Within r2SCAN+rVV10, a surface Hf atom (bonded to 6 O, and to N of the adsorbate; 1.5 Å below the adsorbate-free surface's top heavy atom) beside the adsorbed product of the step O-H* + Ta(NMe2)5 → O-Ta(NMe2)4* + HNMe2 on amorphous HfO2 surface with OH at an areal density of 6.7 nm⁻² (coverage 0.84 × 10¹⁴ cm⁻²) (remark: one small patch, and a learned potential made the glass; the product may have lower forms) is found to have a minimum Hf–O bond length of 2.02 Å, a d_max(Hf–O) of 2.28 Å and a Hf–N bond length to the adsorbate of 2.31 Å.